Computed values

Within rev-vdW-DF2, the reaction Ru(C2H5)Cp(CO)2* + O* → Ru(C2H4)Cp(CO)2* + OH* on Ru(0001) precovered with 5.0 O per nm² (A = 1.59 nm²) (remark: this method missed its lab check on clean surfaces' barriers; the clean surface's cell may differ in width) is found to have a difference in gas-referenced transition-state energy between the covered and clean surfaces (covered − clean) of 1.09 eV.